DFT results

Task: estimate the ωB97M-V//r²SCAN+rVV10 result for the reaction Hacac → acac* + H* (by O-H scission; Hacac = acetylacetone (enol)) on a-Al2O3 (7.2 OH/nm²) (1.11 nm² cell) (remark: not checked against measurements; one patch of a glass that a learned potential made; the slab has a lower form).
Answer: reaction energy before product desorption, relative to the separated reactants, with the surface annealed -1.20 eV

Task: estimate the RPBE//r²SCAN+rVV10 result for the etch step F2(g) → 2 F (each on 1 Ni) (F2 breaking its F-F bond) on bare NiO(100) surface (1.38 nm² cell) (remark: not checked against measurements; no Hubbard U).
Answer: reaction energy ΔEr from the isolated reactants to the product -4.13 eV

Task: estimate the optB88-vdW//rev-vdW-DF2 result for SiBr3CH3_ad → SiBr2CH3_ad + Br_ad on TiSi2(021) (C49 phase, Si termination, axes b > c > a) (remark: not checked against measurements).
Answer: reaction energy relative to isolated adsorbed species, without coadsorbate interactions -1.18 eV

Task: estimate the optB88-vdW//rev-vdW-DF2 result for the reaction MoH2Cp2* + H* → MoH2(Cp)* + CpH* on Mo(321) (remark: this method puts whole depositions too far uphill).
Answer: reaction energy relative to isolated adsorbed species, without coadsorbate interactions -0.46 eV